Calculated properties

## a-In–Ga–Zn–O with cation ratio In:Ga:Zn = 4:1:1, O atom (bonded to 4 In; to 3 In without the defect; 2.42 Å from the defect) at interstitial H (charge -1; as H on metal; nearest metals In at 1.8 Å, In at 2.0 Å, In at 2.4 Å, In at 3.2 Å and In at 3.6 Å)
DFT-r2SCAN results
remark: such values missed their lab check; a learned potential made the glass; the structure isn't a minimum in HSE06; usually not the lowest form at this charge; includes a lasting rearrangement of the glass
¹⁷O C_Q: 2.81 MHz
electric-field-gradient (EFG) asymmetry η: 0.40

## a-In–Ga–Zn–O with cation ratio In:Ga:Zn = 1:1:2, O atom (bonded to 2 In and 1 Zn; 3.20 Å from the defect) at an O vacancy (charge 0; the missing O was bonded to 2 In and 2 Zn; nearest metals Zn at 1.7 Å, In at 1.7 Å, In at 2.3 Å, Zn at 3.0 Å and Ga at 3.5 Å)
DFT-r2SCAN results
remark: such values missed their lab check; a learned potential made the glass; the structure isn't a minimum in HSE06
¹⁷O C_Q: 5.61 MHz
electric-field-gradient (EFG) asymmetry η: 0.45

## amorphous InGaO_x (In/Ga = 1/2), O atom (bonded to 2 In and 1 Ga; 3.98 Å from the defect) at interstitial H (charge +1; as a hydroxyl; nearest metals Ga at 2.4 Å, In at 2.5 Å, Ga at 2.6 Å, In at 2.7 Å and Ga at 2.8 Å)
DFT-r2SCAN results
remark: such values missed their lab check; a learned potential made the glass
¹⁷O C_Q: 5.39 MHz
electric-field-gradient (EFG) asymmetry η: 0.21

## amorphous InGaO_x (In/Ga = 2/1), O atom (bonded to 2 In and 1 Ga at 1.90 to 2.17 Å), pristine, quenched model 2
LAK on r²SCAN geometries results
remark: such values missed their lab check; a learned potential made the glass
¹⁷O C_Q: 2.09 MHz